First-principles data

## the reaction Mo(C6H6)(CO)3(g) + 3/2 (CH3)2NNH2(g) → Mo(s) + C6H6(g) + 3/2 HN(CH3)2(g) + 3/2 CO2(g) + 3/2 HCN(g)
CCSD(T) with measured sublimation enthalpies results
ΔH_rxn(298 K): -1.35 eV

## the reaction 1/2 [RuF5]2(g) + 5 Al(CH3)3(g) → Ru(s) + 5 Al(CH3)2F(g) + 5 CH3(g)
ωB97M-V with measured sublimation enthalpies results
remark: this method missed its lab check
ΔH_rxn(298 K): -3.35 eV